First-principles data

Cu5O4F (P-1)
functional: DFT-r2SCAN
maximum on-site magnetic moment: 0.57 μ_B
μ_0M: 0.00 T
FM stabilisation energy against the most favourable competing order: -36 meV per magnetic atom

Sr2Mo2O5 (I4/mmm)
functional: DFT-r2SCAN
maximum on-site magnetic moment: 0.93 μ_B
μ_0M: 0.00 T
spin polarization ratio at the Fermi energy (absolute value): 0.00 %
FM stabilisation energy against the most favourable competing order: -49 meV per magnetic atom

Cr6Se2S7 (Cc)
functional: r2SCAN+rVV10
maximum on-site magnetic moment: 2.91 μ_B
μ_0M: 0.80 T
spin polarization ratio at the Fermi energy (absolute value): 100 %
FM stabilisation energy against the most favourable competing order: 5 meV per magnetic atom

TiMo2In (Fm-3m)
functional: DFT-r2SCAN
maximum on-site magnetic moment: 0.77 μ_B
μ_0M: 0.39 T
spin polarization ratio at the Fermi energy (absolute value): 29 %
FM stabilisation energy against the most favourable competing order: 9 meV per magnetic atom

Cu2ZnO4 (Fd-3m)
functional: DFT-r2SCAN
maximum on-site magnetic moment: 1.03 μ_B
μ_0M: 0.66 T
FM stabilisation energy against the most favourable competing order: 4 meV per magnetic atom

Ag2InSbO6 (P-1)
functional: r2SCAN+rVV10
remark: the magnetic order is undecided
maximum on-site magnetic moment: 0.18 μ_B
μ_0M: 0.00 T
spin polarization ratio at the Fermi energy (absolute value): 0.00 %
FM stabilisation energy against the most favourable competing order: -1 meV per magnetic atom

Li2MnGeO4 (Pmn21)
functional: r2SCAN+U
maximum on-site magnetic moment: 4.07 μ_B
μ_0M: 0.00 T
FM stabilisation energy against the most favourable competing order: -4 meV per magnetic atom

AgGaSiO5 (Pc)
functional: DFT-r2SCAN
remark: the magnetic order is undecided
maximum on-site magnetic moment: 0.52 μ_B
μ_0M: 0.10 T
FM stabilisation energy against the most favourable competing order: 0.0 meV per magnetic atom

CuMg2NiO4 (Imma)
functional: DFT-HSE06
maximum on-site magnetic moment: 1.71 μ_B
μ_0M: 0.47 T
FM stabilisation energy against the most favourable competing order: 2 meV per magnetic atom

Y4FeAs4O (I4mm)
functional: r2SCAN+rVV10
maximum on-site magnetic moment: 2.91 μ_B
μ_0M: 0.00 T
spin polarization ratio at the Fermi energy (absolute value): 11 %
FM stabilisation energy against the most favourable competing order: -308 meV per magnetic atom

CaMn3Ge (P4/nmm)
functional: DFT-r2SCAN
remark: the magnetic order is undecided
maximum on-site magnetic moment: 3.81 μ_B
μ_0M: 0.00 T
spin polarization ratio at the Fermi energy (absolute value): 0.00 %
FM stabilisation energy against the most favourable competing order: -190 meV per magnetic atom

Ca3MnAsF5 (R-3m)
functional: r2SCAN+U
maximum on-site magnetic moment: 3.92 μ_B
μ_0M: 0.00 T
FM stabilisation energy against the most favourable competing order: -138 meV per magnetic atom

Li3Mg2Mo3O8 (I213)
functional: r2SCAN+U
maximum on-site magnetic moment: 1.63 μ_B
μ_0M: 0.00 T
FM stabilisation energy against the most favourable competing order: -202 meV per magnetic atom

Cu2HfO4 (P21)
functional: DFT-r2SCAN
maximum on-site magnetic moment: 0.60 μ_B
μ_0M: 0.00 T
FM stabilisation energy against the most favourable competing order: -44 meV per magnetic atom

Fe2VO5 (C2/c)
functional: DFT-HSE06
maximum on-site magnetic moment: 3.99 μ_B
μ_0M: 0.00 T
FM stabilisation energy against the most favourable competing order: -67 meV per magnetic atom

Mn2SiTeF6 (C2)
functional: r2SCAN+U
maximum on-site magnetic moment: 4.09 μ_B
μ_0M: 0.00 T
FM stabilisation energy against the most favourable competing order: -10.4 meV per magnetic atom